Simulation summary

DFT-LDA predicts that a CuNiZr<sub>2</sub>(010) slab (space group P2<sub>1</sub>/m) (8.3 Å slab) has a DOS within ~0.2 eV of E<sub>F</sub> of 1.035 states/eV per atom. MACE-MPA-0 (machine-learned potential) gives CrFePd<sub>6</sub> (space group P4/mmm) an atomic volume of 15.0 Å³/atom. MACE-MPA-0 (machine-learned potential) predicts that ordered Na<sub>2</sub>AgI<sub>2.5</sub>Cl<sub>0.5</sub> (space group C2/m) (remark: doubtful: the cell and its end members may not have kept one structure) has an energy relative to the composition-weighted average of Na<sub>2</sub>AgCl<sub>3</sub> and Na<sub>2</sub>AgI<sub>3</sub> in their Immm forms of 0.120 meV/atom. MACE-MPA-0 (machine-learned potential) gives an Ir<sub>2</sub>Rh(100) slab (space group I4/mmm) (4.0 Å slab) a surface energy γ of 2.77 J m⁻². PET-OMAD-S (machine-learned potential) gives InNTi<sub>3</sub> (space group C2/m) a bulk modulus of 129 GPa. HSE predicts that the (110) surface of Co2AgAl3 (space group P4/mmm) (8.0 Å film) has a DOS within ~0.2 eV of E<sub>F</sub> of 0.332 states/eV per atom. HSE gives a substitutional titanium impurity at the arsenic site in a sheet of AsInS<sub>3</sub> (1 out of 4) (remark: doubtful) a calculated widest gap in the density of states around E<sub>F</sub> of 1.695 eV. HISS gives the (11-20) surface of Sr2NiCu (space group R3m) (6.2 Å film) a DOS within ~0.2 eV of E<sub>F</sub> of 0.682 states/eV per atom. PET-OMat-S (machine-learned potential) gives In<sub>5</sub>NiPd<sub>4</sub> (space group P4/mmm) a G<sub>VRH</sub> of 31.24 GPa, a polycrystalline Young's modulus (Hill) of 85.29 GPa, a c<sub>11</sub> of 128.5 GPa, a c<sub>12</sub> of 90.91 GPa, a c<sub>13</sub> of 95.91 GPa and a c<sub>33</sub> of 127.0 GPa. optB86b-vdW gives a substitutional antimony impurity at the hafnium site in HfO<sub>3</sub>Sr (space group R-3c) (1 out of 6) a calculated widest gap in the density of states around E<sub>F</sub> of 2.826 eV and a calculated gap between the highest occupied and lowest unoccupied levels of 0.180 eV. Experiment gives undoped HfO3Sr (cubic perovskite, Pm-3m) a band gap of 6.1 eV. HSE12 predicts that IrTiZr (space group C2/m) has a DOS within ~0.4 eV of E<sub>F</sub> of 0.494 states/eV per atom. MACE-MPA-0 (machine-learned potential) gives Sn2SiGeO8 (space group C2) a G<sub>VRH</sub> of 18.40 GPa, a polycrystalline Young's modulus (Hill) of 40.68 GPa, a frequency of the highest optical mode at Γ in the computed cell of 943.1 cm^-1, a ν<sub>H</sub> of 0.105, a longitudinal acoustic velocity (polycrystalline average) of 3.430 km/s and a transverse wave speed c<sub>T</sub> in a polycrystalline solid of 2.278 km/s. r²SCAN gives Ba<sub>4</sub>S<sub>12</sub>Sn<sub>3</sub>Te (space group Pm) (remark: doubtful: it includes the strain energy of another functional's geometry) an energy relative to the composition-weighted average of BaTeS<sub>3</sub> and BaSnS<sub>3</sub> in their Pnma forms of 23.68 meV/atom. r²SCAN gives a substitutional germanium impurity at the aluminum site (4-fold site) in AgAl<sub>6</sub>Ca (space group P4/mmm) (1 out of 24) a DOS within ~0.4 eV of E<sub>F</sub> of 0.238 states/eV per atom. rev-vdW-DF2 gives the (110) surface of CsCl-type LuCd (space group Pm-3m) (10.2 Å film) a DOS within ~0.2 eV of E<sub>F</sub> of 1.212 states/eV per atom. GGA-PBEsol predicts that a neutral Pd vacancy (next to 6 Ag, 4 Pd and 2 Sn) in Pd6Ag5Sn (space group P2/m) (24-atom cell) has a DOS within ~0.4 eV of E<sub>F</sub> of 0.323 states/eV per atom.